First-principles data

Crystal & Symmetry & Case & Method & Remark & top zone-centre optical mode [cm-1] \\
\hline
L12 TaIr$_{3}$ & - & +0.75% biaxial strain parallel to (001) & GGA-PBEsol & without LO-TO splitting & 176 \\
Ni & #194 & - & LDA & without LO-TO splitting & 324 \\
CrTi$_{5}$ZrN$_{7}$ & #107 & - & MACE-MPA-0 (machine-learned potential) & without LO-TO splitting & 559 \\
BaCaRu2O6 & I-42m & - & MACE-MPA-0 (machine-learned potential) & without LO-TO splitting & 581 \\